Computed values

We ran r²SCAN on Ti₂NiIrCu₂Ga₂ in P-4m2 and found that its CIELAB lightness L* is 76, its CIE 1976 a* coordinate is 1, its CIELAB b* is 5 and its CIELAB chroma is 5.

When Lu5Ge3 in P63/mcm is calculated with r²SCAN, the CIELAB lightness L* is 75, the CIE 1976 a* coordinate is 1, the CIELAB b* is 1 and the CIELAB chroma is 1.